Computed values

crystal  symmetry  system  theory  remark  result  measured
tungsten(IV) sulfide (WS2)  -  Cl on the S site in a sheet, -2% in-plane biaxial strain, 1 in 24 substituted  DFT (PBE)  -  energy of substitution 1.66 eV  -
fcc nickel  -  -  MACE-MPA-0 (machine-learned potential)  -  Hill-averaged shear modulus GH 94.93 GPa; Young's modulus E in the Hill approximation 248.4 GPa; elastic constant C11 290.1 GPa; elastic constant C12 179.1 GPa; elastic constant C44 136.0 GPa  shear modulus 76 GPa (typical value), Young's modulus 200 GPa (annealed), C11 246.5 GPa (single crystal, 293 K, adiabatic), C12 147.3 GPa (single crystal, 293 K, adiabatic), C44 125 GPa (single crystal, 300 K)
2H-CuGaO2  P63/mmc  neutral Cu-on-Ga antisite, 32-atom cell, from the pure elements  PBEsol+D3  doubtful: it includes the strain energy of another functional's geometry  formation energy 3.81 eV  -
WMoS2Se2  Pm  sheet, 2 layers  PET-OMat-S+D3(BJ) (machine-learned potential)  -  cleavage energy Ecl 0.59 J/m²  -
SnSi5C6  Cm  neutral Si-on-C antisite (site 1 of 6), 24-atom cell  DFT (r2SCAN)  -  mean radial displacement of the defect's first coordination shell (positive outward) 0.212 Å; maximum atomic displacement in the host lattice 0.287 Å  -
K4CdAs2  R-3m  Ba on the K site (10-fold site), site fraction 1/16  LAK  doubtful: it includes the strain energy of another functional's geometry  energy of substitution -0.29 eV  -
MoSiC2  P63mc  -  PET-OMAD-S (machine-learned potential)  without LO-TO splitting  maximum zone-center phonon frequency (no LO-TO splitting) 782 1/cm  -
Li6NiCl8  Fm-3m  -  DFT (PBE)  doubtful  computed occupied-unoccupied gap 1.366 eV  -
In2GaAlSb4  Pmm2  Sn on the Sb site (next to 2 Al and 2 In), site fraction 1/16  DFT (PBEsol)  -  lattice constant a 4.468 Å; cell parameter along the b axis 8.898 Å; lattice constant c 6.361 Å; average distance from the dopant site to its 4 nearest neighbors 2.703 Å; relative variation of the volume per atom -0.071 %  -
ZrTi3N4  C2/m  (010) surface, 4.6 Å film  r2SCAN+D3(BJ)  -  DOS near EF (about ±0.2 eV) 0.491 states/eV per atom  -
GeSiO4 (110) surface  C2221  10.0 Å thick film  DFT (PBEsol)  -  γ_surf 1.06 J/m²  -
Co3NiSi8  Pm-3m  Zn substituting for Si, 1 in 16  DFT (PBEsol)  -  energy of substitution 1.24 eV  -
Y2Pt2BiSb (11-20) surface  R3m  9.4 Å thick film  rVV10  -  ionization potential 3.87 eV  -
tetragonal scheelite bismuth vanadium tetraoxide  -  Hf on the Bi site, site fraction 1/4  hybrid DFT (HSE06)  doubtful  computed widest band gap in the vicinity of the Fermi level 1.841 eV  -
germanium(II) selenide (GeSe)  -  2D sheet  DFT (PBE)  -  lattice constant a 3.974 Å; cell parameter along the b axis 4.257 Å; average nearest-neighbour interatomic distance 2.530 Å; thickness between the outermost atoms 2.602 Å; average distance d_avg from Se to the 3 nearest atoms 2.621 Å  -
ReRu3 (0001) surface  P63/mmc  4.3 Å thick film  SevenNet-0 (machine-learned potential)  -  γ_surf 2.22 J/m²  -
Mg4SSe3  R3m  neutral missing Se atom (site 2 of 3), supercell size: 32 atoms, reference: pure elements  AM05  doubtful: it includes the strain energy of another functional's geometry  formation energy 3.64 eV  -
In3GaO6  R3  neutral antisite Ga on the In sublattice (site 1 of 3), supercell size: 40 atoms, reference: pure elements  DFT (r2SCAN)  doubtful: it includes the strain energy of another functional's geometry  formation energy -0.11 eV  -
MgMnGe (100) surface  P4/nmm  5.8 Å thick film  vdW-DF-C09  -  total magnetic moment per atom 0.90 μ_B/atom  -
InAl2N3  P3m1  O on the N site (site 4 of 6), site fraction 1/18  DFT (PBEsol)  -  lattice constant a 3.231 Å; lattice constant c 15.98 Å; average distance from the dopant site to its 4 nearest neighbors 2.085 Å; relative variation of the volume per atom -0.151 %  -
Ga3As2Sb (100) surface  C2  18.5 Å thick film  PW91  -  electron affinity 3.94 eV  -
nickel disilicide (NiSi2)  P-3m1  -  DFT (PBE)  doubtful: it includes the strain energy of another functional's geometry  ΔEf -0.12 eV per atom  NiSi2 (Fm-3m): formation enthalpy -20.85 kcal/mol, or -0.3014 eV/atom (298 K)
cuprite (red copper oxide)  -  (111) surface plane, 4.8 Å thick film  DFT-LDA  -  computed band gap Eg 0.84 eV  bulk Cu2O (Pn-3m): band gap 2.1 eV (direct)
MgCdS2 (11-20) surface  P3m1  8.2 Å thick film  PBE+D3(BJ)  -  computed band gap Eg 2.49 eV  -
CoNiSi4  C2/m  (100) surface, 6.2 Å film  DFT (PBE)  doubtful  DOS near EF (about ±0.2 eV) 0.238 states/eV per atom  -
BaSr2Si6N2O12  P-3  -  WC  -  hole effective mass (harmonic mean over directions) 2.071 mₑ  -
ReAl6  Cmcm  Ga on the Al site (site 2 of 3), site fraction 1/24  DFT (PBE)  -  energy of substitution 0.13 eV  -
Zn4Sn2SiGeN8  P1  -  DFT (r2SCAN)  -  hole effective mass (harmonic mean over directions) 0.522 mₑ; ΔE_mix vs. Pc Zn2SnSiN4 and Pc Zn2SnGeN4 2.447 meV per atom  -
GaAl2N3  P3m1  Hg substituting for Al (site 3 of 4), 1 in 16  DFT (PBEsol)  -  largest on-site spin moment 0.191 μ_B  -
orthorhombic zinc germanium dinitride (100) surface  -  5.5 Å thick film  HSE06@PBE  -  electron affinity 3.90 eV  -
15R-carborundum  -  P on the C site (site 1 of 5), site fraction 1/20  PET-OMAD-S (machine-learned potential)  -  energy of substitution 1.60 eV  -
CaCd3  Pm-3m  neutral Ca interstitial, 32-atom simulation cell  DFT (r2SCAN)  -  DOS near EF (about ±0.4 eV) 0.479 states/eV per atom  -